DFT results

PBEsol gives B substituting for C (next to 3 Hf, 1 Nb and 2 Ti) in TiHf2NbC4 [P-1] (1 in 16) an electronic density of states near the Fermi level (within about 0.4 eV) of 0.235 states/eV per atom.